DFT results

According to LAK on r2SCAN geometries, an O atom (bonded to 4 In; 2.94 Å from the defect) (the lower in coupling of 2 such) at an O vacancy holding two H (charge 0; as two H on metals; the missing O was bonded to 4 In; nearest metals In at 2.2 Å, In at 2.2 Å, In at 2.2 Å, In at 2.4 Å and In at 3.7 Å) in a-InGaO (In:Ga = 3:1) (remark: such values missed their lab check; a learned potential made the glass) has a ¹⁷O quadrupolar coupling constant C_Q of -1.72 MHz.

According to HSE06 on r2SCAN geometries, an O atom (bonded to 1 In and 2 Ga; 3.08 Å from the defect) at an O vacancy (charge 0; the missing O was bonded to 2 In, 1 Ga and 1 Zn; nearest metals Zn at 1.6 Å, Ga at 1.7 Å, In at 2.4 Å, In at 2.6 Å and In at 3.5 Å) in amorphous mixed oxide of indium, gallium and zinc in the atomic proportions 2:3:1 (remark: such values missed their lab check; a learned potential made the glass) has a ¹⁷O quadrupolar coupling constant C_Q of 5.29 MHz.

At the LAK on r2SCAN geometries level, an O atom (bonded to 2 In and 1 Ga; 3.35 Å from the defect) at an O vacancy (charge +2; the missing O was bonded to 2 In and 1 Ga; nearest metals Ga at 2.3 Å, In at 2.5 Å, In at 2.6 Å, Zn at 2.9 Å and In at 3.1 Å) in amorphous In-Ga-Zn oxide (In:Ga:Zn = 3:2:1) (remark: such values missed their lab check; a learned potential made the glass) shows a ¹⁷O quadrupolar coupling constant C_Q of 5.17 MHz.

At the HSE06 on r2SCAN geometries level, an O atom (bonded to 1 Ga and 3 Zn; 3.63 Å from the defect) at an O vacancy (charge +2; the missing O was bonded to 2 Ga and 1 Zn; nearest metals Ga at 3.0 Å, Zn at 3.0 Å, Ga at 3.0 Å, Ga at 3.0 Å and Ga at 3.7 Å) in a-GaZnO (Ga:Zn = 1:1) (remark: such values missed their lab check; a learned potential made the glass; includes a lasting rearrangement of the glass) shows a ¹⁷O quadrupolar coupling constant C_Q of -3.72 MHz.

According to r2SCAN, an O atom (bonded to 3 Ga; 3.43 Å from the defect) at interstitial H (charge -1; as H on metal; nearest metals Zn at 1.6 Å, In at 1.9 Å, Zn at 2.5 Å, Ga at 3.5 Å and Ga at 3.5 Å) in amorphous InGaZnO4 (remark: such values missed their lab check; a learned potential made the glass; usually not the lowest form at this charge) has a ¹⁷O quadrupolar coupling constant C_Q of 3.80 MHz and an EFG asymmetry parameter η of 0.07.

According to HSE06 on r2SCAN geometries, an O atom (bonded to 2 In and 2 Zn; 2.88 Å from the defect) at an O vacancy with one H 3.9 Å away (charge -1; as H on metal; the missing O was bonded to 1 In and 3 Zn; the metals nearest to the vacant site are In at 1.7 Å, Zn at 1.8 Å, In at 2.4 Å, In at 2.5 Å and Zn at 3.2 Å) in amorphous In-Zn oxide (In:Zn = 1:2) (remark: such values missed their lab check; a learned potential made the glass; it may ionize in a larger cell; metals trap two of the electrons, and in HSE06 such forms are almost never as stable as charge +1; includes a lasting rearrangement of the glass; the sign means little, as η is near 1) has a ¹⁷O quadrupolar coupling constant C_Q of 1.50 MHz.

According to r2SCAN, an O atom (bonded to 2 In and 2 Zn at 1.96 to 2.39 Å) in a-InZnO (In:Zn = 5:1) (defect-free, quenched sample 4) (remark: such values missed their lab check; a learned potential made the glass; the sign means little, as η is near 1) has a ¹⁷O quadrupolar coupling constant C_Q of 1.51 MHz and an EFG asymmetry parameter η of 0.95.

According to r2SCAN, an O atom (bonded to 3 Ga; 2.90 Å from the defect) at interstitial H (charge -1; as a hydroxyl; nearest metals Ga at 2.5 Å, Zn at 2.5 Å, Ga at 2.5 Å, Ga at 2.5 Å and Ga at 2.7 Å) in amorphous mixed oxide of indium, gallium and zinc in the atomic proportions 1:4:1 (remark: such values missed their lab check; a learned potential made the glass; metals trap two of the electrons, and in HSE06 such forms are almost never as stable as charge +1; includes a lasting rearrangement of the glass) has a ¹⁷O quadrupolar coupling constant C_Q of -3.71 MHz and an EFG asymmetry parameter η of 0.89.